First-principles data

ZnCoO₂ (Cm) by DFT-PBE (remark: doubtful) => DOS near EF (about ±0.4 eV) 0.281 states/eV per atom
rhombohedral Sb by revTPSS (remark: doubtful) => DOS near EF (about ±0.4 eV) 0.166 states/eV per atom
Ru₃CoSi₈ (Pm-3m) by DFT (LDA) => DOS near EF (about ±0.4 eV) 0.517 states/eV per atom
Ni₅CoIr₂Si₈ (Pm), +2% strain along [010], no Poisson relaxation by DFT-PBE => DOS near EF (about ±0.4 eV) 0.326 states/eV per atom, elastic strain energy 3.188 meV per atom, uniaxial tensile stress (negative in compression) 4.002 GPa
GaMn₃N (P4/mmm), +3% biaxial strain parallel to (001) by DFT-PBEsol (remark: not the ground state; doubtful: the cells may be in different spin or electronic states, so their differences needn't come from the stated change) => DOS near EF (about ±0.4 eV) 0.905 states/eV per atom, highest spin magnetic moment among all atomic sites 1.797 μ_B, elastic strain energy 22.02 meV per atom, mean in-plane stress σ∥ (positive = tensile) 10.08 GPa [observed: unstrained GaMn3N (cubic, Pm-3m): ordered moment = 2.34 μB (for Mn, 4.2 K)]
Mg6CoNi2 (P2), +1% biaxial strain in the (001) plane by DFT-PBEsol => DOS near EF (about ±0.4 eV) 0.661 states/eV per atom, DOS spin polarization near EF -25.19 %, highest spin magnetic moment among all atomic sites 0.862 μ_B, elastic strain energy 1.225 meV per atom, mean in-plane stress σ∥ (positive = tensile) 1.126 GPa
YMg₄Ca (P-6m2), +0.8% biaxial strain parallel to (0001) by DFT-PBE => DOS near EF (about ±0.4 eV) 0.833 states/eV per atom
Ru2PS2Br (P21) by DFT (LDA) (remark: doubtful: the average over energy may be far from the value at the Fermi level itself, and can even change the other way) => DOS near EF (about ±0.4 eV) 0.205 states/eV per atom